Calculated properties

r²SCAN predicts that interstitial B at the Si core of the vacancy-type Frank partial dislocation in SiC (space group P6$_3$mc, #186) (polytype 4H, Burgers vector b = 1/4[0001], line sense ⟨11-20⟩, fault lying in (0001), best core structure located, defects 12.3 Å apart along the core) has a distance from B to its nearest atom (at the core, charge +1) of 1.65 Å, a Löwdin charge of B (at the core, charge +1) of -0.43 e, a distance of its best site from the core's centre (charge +1) of 2.5 Å and an excess Voronoi volume of its best site in the clean core (charge +1) of 4.9 %.